Task: estimate the MS2 result for orthorhombic MgZnSe2 (space group Pmm2) (remark: doubtful: it includes the strain energy of another functional's geometry).
Answer: relative energy vs. I-42d ordering 4.615 meV/atom

Q: What does DFT (PBEsol) give for monoclinic HgSnAs (space group C2)?
A: The DOS near E_F (about ±0.2 eV) is 0.393 states/eV per atom.